Simulation summary

Calculations on ScNiO3 in Pnma (spins ferromagnetic) with PBEsol yield an average volume per atom of 9.4 Å^3/atom. Calculations on scheelite-type rubidium perrhenate (under biaxial strain of +2% in the (100) plane) with PBEsol yield a calculated lowest direct band-gap energy E_dir of 4.311 eV.